First-principles data

Li4FeAs2 (Immm) by LDA => lowest zone-center optical phonon frequency (negative if imaginary) 85.08 cm⁻¹
Ti2CoAl5 (P4/mmm) by r2SCAN (remark: doubtful) => lowest zone-center optical phonon frequency (negative if imaginary) 160.0 cm⁻¹
BaLa2FeO6 (R-3) by MACE-MPA-0 (machine-learned potential) => lowest zone-center optical phonon frequency (negative if imaginary) 74.48 cm⁻¹
Ta7V (Pmmm) by MACE-MPA-0 (machine-learned potential) => lowest zone-center optical phonon frequency (negative if imaginary) 57.09 cm⁻¹